Simulation summary

Within PBE0-D3(BJ), gaseous TeBr (remark: spin-orbit coupling is treated only roughly) is found to have a d_Te-Br (central atom-ligand bond) of 2.456 angstrom, an IAO partial charge of the central Te atom of 0.18 e and a Q_Bader of the central Te of 0.32 e.